Computed values

Li2Nb2FeRuPb2 (P-4m2) (1 + 1 superlattice) was studied in HSE06 hybrid DFT, where its heat of formation equals 0.1 eV per atom. CaGaPd2Sr (C2, No. 5) (superlattice with 1/1 periodicity) was studied in HSE06 hybrid DFT, where its density of states within about 0.4 eV of the Fermi energy equals 0.395 states/eV per atom. AlGaNi2Pd2Pt2 (Pmmm, No. 47) (superlattice with 1/1 periodicity) was studied in PET-OMat-S (machine-learned potential), where its cell volume per atom equals 14 Å^3/atom. Within MACE-MPA-0 (machine-learned potential), Ca2Co2SnSi (P4mm) (1 + 1 superlattice) is found to have a cell volume per atom of 20 Å^3/atom. Within TPSS, AlCu2GaO4 (P2/m, No. 10) (superlattice with 1/1 periodicity) (remark: doubtful) is found to have a direction-averaged hole mass m_h (harmonic mean) of 1.153 m₀. Ti2Ru3Bi2 (R3m) was studied in GGA-PBEsol, where its heat of formation equals -0.2 eV per atom. SrCaAg2As2 (P-3m1) was studied in PET-OMAD-S (machine-learned potential), where its isotropic shear modulus μ (Hill approximation) equals 30.98 GPa, its VRH Young's modulus equals 78.27 GPa, its elastic constant C11 equals 132.3 GPa, its elastic constant C12 equals 52.20 GPa, its elastic constant C13 equals 31.75 GPa and its elastic constant C33 equals 55.64 GPa. Within GGA-PBEsol, lithium niobate-type MgO3Ti is found to have a conduction-band effective mass of 1.81 m₀. Within GGA-PBEsol, Co2IrMo (Ama2, No. 40) is found to have a cell volume per atom of 12 Å^3/atom. Within GGA-PBEsol, CoIr2Si2 (P-3m1) is found to have a Debye temperature derived from elastic moduli of 422.7 K. Within HSE06 hybrid DFT, I6Rb2Zr (Fm-3m, No. 225) (remark: doubtful) is found to have a conduction-band effective mass of 1.15 m₀. CuNb2 (I4/mcm, No. 140) was studied in r2SCAN meta-GGA, where its density of states within about 0.4 eV of the Fermi energy equals 0.928 states/eV per atom. Nb3TaTiMo2 (R3m) (1 + 1 superlattice) was studied in HSE06 hybrid DFT, where its calculated E_g equals 0.0 eV. Within HSE06 hybrid DFT, CaMg2Se3 (P-3m1, No. 164) is found to have a volumetric mass density of 4.062 g/cc, a mean nearest-neighbour (NN) spacing of 2.779 Å, a lattice parameter along the a axis of 3.972 Å, a unit-cell parameter c of 9.742 Å and an average distance d_avg from Se to the 6 nearest atoms of 2.812 Å. Within GGA-PBEsol, InMgZr2 (P4/mmm, No. 123) is found to have a heat of formation of -0.2 eV per atom. AlGaNiPt2Ti (Pmm2, No. 25) (superlattice with 1/1 periodicity) was studied in SOGGA, where its calculated E_g equals 0.0 eV.